DFT results

Crystal	Case	Method	Remark	E − E_V of amorphous Al2O3 for the vertical 0 → -1 transition [eV]	Franck-Condon shift in the final state of the 0 → -1 charge transition [eV]	E − E_V of amorphous Al2O3 for the vertical -1 → 0 transition [eV]	Franck-Condon shift in the final state of the -1 → 0 charge transition [eV]	Mass-weighted distortion ΔQ (0/-1) [amu^½ Å]
interstitial H near the interface of amorphous Al2O3 on amorphous SiO2	0.3 Å into the amorphous SiO2 from interface 2, bonded to 1 O at charge +1, bonded to 1 Al at charge -1	HSE06	one site in one model; a metastable level; a lower state of another sort isn't counted; the H stays a proton, with its electrons on the stack's own atoms; its depth differs with its charge; this method missed its lab check; includes rebonding	5.86	3.38	0.16	2.33	10.5